First-principles data

According to r²SCAN+rVV10, tetragonal CdI2 (P42/nmc) has a net moment of 0.0 μB/atom.
According to r²SCAN+rVV10, Ga3Mo4Te11 (P321) has a net moment of 0.0 μB/atom.